| formula | case | functional | remark | activation energy for migration of the Mo–vacancy pair on Ir sites along [-101] [eV] | activation energy for migration of the Mo–vacancy pair on Ir sites along [1-21] [eV] |
|---|---|---|---|---|---|
| Mo diffusion along the coincidence interface of Ir(111) with Si-terminated 3C-SiC(111) | matched at 4:3 surface cells, rotated by 30°, SiC strained by 1.9% and 1.9% | DFT-r2SCAN | this method missed its lab check; an idealized interface | 3.04 | 3.04 |